monoclinic Ag4Au4Ga2Sb (space group C2/m)
functional: PBEsol+D3(BJ)
remark: doubtful: the k-mesh, or the interpolation on it, may be too coarse
DOS within ~0.4 eV of E_F: 0.290 states/eV per atom

orthorhombic Pd2Pt5Y (space group Pbam), point defect Cu_Pd, 1 in 8
functional: mBEEF
DOS within ~0.4 eV of E_F: 0.941 states/eV per atom

orthorhombic GeMnTi (space group Ima2), point defect Hf_Ti (11-fold site), 1 in 12
functional: LDA
DOS within ~0.4 eV of E_F: 0.799 states/eV per atom
spin polarization near the Fermi level: -31.42 %
total spin magnetic moment of the cell: 13.4 μ_B
maximum local spin moment: 1.769 μ_B

D022 TiAl3, Bi-for-Al substitution (site 2 of 2), 1 in 27
functional: rev-vdW-DF2
DOS within ~0.4 eV of E_F: 0.410 states/eV per atom

monoclinic As2Ga5InN4 (space group Cm), neutral point defect V_N (site 2 of 4), 36-atom cell
functional: HSE12s
DOS within ~0.4 eV of E_F: 0.090 states/eV per atom

orthorhombic InLa2Pt4Si3 (space group C222)
functional: TM
DOS within ~0.4 eV of E_F: 0.531 states/eV per atom

orthorhombic MgRhY (space group Pnma), point defect Al_Mg, 1 in 8
functional: r²SCAN+SOC
DOS within ~0.4 eV of E_F: 0.501 states/eV per atom

trigonal BaSi8Sr3 (space group P-3m1)
functional: r2SCAN
DOS within ~0.4 eV of E_F: 0.197 states/eV per atom
Voigt–Reuss–Hill shear modulus: 42.56 GPa
Young's modulus (Voigt–Reuss–Hill average): 103.3 GPa
C11: 138.5 GPa
C12: 38.81 GPa
C13: 29.46 GPa

tetragonal Co2Ti3W (space group P4/mmm)
functional: HSE06
DOS within ~0.4 eV of E_F: 0.615 states/eV per atom

monoclinic Hf2NbSi8Ti (space group Pm), neutral point defect Hf_Si (site 1 of 8), 24-atom cell
functional: r2SCAN
DOS within ~0.4 eV of E_F: 0.357 states/eV per atom

cubic Sc7Y (space group Fm-3m)
functional: PBEsol
DOS within ~0.4 eV of E_F: 1.760 states/eV per atom

monoclinic La4SbSe2Sn (space group P2/m), neutral point defect V_Sn, 32-atom cell
functional: r²SCAN+D3(BJ)+SOC
DOS within ~0.4 eV of E_F: 0.459 states/eV per atom

tetragonal MgNiY2 (space group P4/mmm)
functional: r2SCAN
DOS within ~0.4 eV of E_F: 0.698 states/eV per atom

triclinic Cu2Zn10Zr (space group P-1)
functional: PBEsol
DOS within ~0.4 eV of E_F: 0.286 states/eV per atom

orthorhombic Ge3Ti5 (space group Fmmm), neutral point defect V_Ge (9-fold site), 32-atom cell
functional: HSE06
DOS within ~0.4 eV of E_F: 0.774 states/eV per atom

trigonal NTi2 (space group P-3m1)
functional: r2SCAN
DOS within ~0.4 eV of E_F: 0.753 states/eV per atom